C14H10Ga2Cl4O4 (P-1, no. 2) by r2SCAN+D3(BJ) => density 1.949 g/cm³, mean distance to the nearest neighbour 1.306 Å, lattice constant a 7.629 Å, lattice constant b 8.357 Å, mean distance from the Ga site to its 2 nearest neighbours 1.881 Å
NbTeSe (P-3m1, no. 164) by r2SCAN+D3(BJ) => density 6.779 g/cm³, mean distance to the nearest neighbour 2.682 Å, lattice constant a 3.579 Å, lattice constant c 26.46 Å, mean distance from the Nb site to its 6 nearest neighbours 2.699 Å
CoAg2Sb8 (P-1, no. 2) by DFT (PBEsol) => density 7.832 g/cm³, mean distance to the nearest neighbour 2.608 Å, lattice constant a 5.637 Å, lattice constant b 6.618 Å, lattice constant c 7.567 Å, mean distance from the Ag site to its 7 nearest neighbours 2.904 Å
LuBiO4 (I4_1/amd, no. 141) by HSE06 hybrid DFT => density 8.235 g/cm³, mean distance to the nearest neighbour 2.025 Å, lattice constant a 7.218 Å, lattice constant c 6.934 Å, mean distance from the Bi site to its 4 nearest neighbours 1.977 Å
VTaCoSi2 (I-4m2, no. 119) by DFT (PBEsol) => density 7.958 g/cm³, mean distance to the nearest neighbour 2.439 Å, lattice constant a 3.581 Å, lattice constant c 11.29 Å, mean distance from the V site to its 8 nearest neighbours 2.769 Å
HgFeRh4Al2 (P4/mmm, no. 123) by r2SCAN meta-GGA => density 10.54 g/cm³, mean distance to the nearest neighbour 2.615 Å, lattice constant a 4.277 Å, lattice constant c 6.216 Å, mean distance from the Hg site to its 8 nearest neighbours 2.706 Å
L10 FeAu by r2SCAN meta-GGA => density 13.95 g/cm³, mean distance to the nearest neighbour 2.766 Å, lattice constant a 2.782 Å, lattice constant c 3.888 Å, mean distance from the Fe site to its 12 nearest neighbours 2.771 Å
BaPb2Te3 (P-3m1) by HSE06 hybrid DFT => density 6.896 g/cm³, mean distance to the nearest neighbour 3.321 Å, lattice constant a 4.729 Å, lattice constant c 23.24 Å, mean distance from the Pb site to its 6 nearest neighbours 3.292 Å
Sr2Au3AlPb4 (P-4m2) by r2SCAN meta-GGA => density 9.929 g/cm³, mean distance to the nearest neighbour 2.974 Å, lattice constant a 4.663 Å, lattice constant c 12.47 Å, mean distance from the Pb site to its first shell of neighbours 2.894 Å
HfGeO4 (C2/m) by r2SCAN meta-GGA => density 6.867 g/cm³, lattice constant a 11.89 Å, lattice constant b 3.854 Å, lattice constant c 7.145 Å, β of the conventional cell 111.4 °, mean distance from the Hf site to its 6 nearest neighbours 2.077 Å
Ga4P3N (Pm-3m) by r2SCAN meta-GGA => density 5.301 g/cm³, mean distance to the nearest neighbour 2.472 Å, lattice constant a 4.944 Å, mean distance from the P site to its 6 nearest neighbours 2.472 Å
Pt4GeTe5 (R-3m, no. 166) by r2SCAN meta-GGA => density 11.24 g/cm³, mean distance to the nearest neighbour 2.778 Å, lattice constant a 3.971 Å, lattice constant c 48.38 Å, mean distance from the Pt site to its 6 nearest neighbours 2.776 Å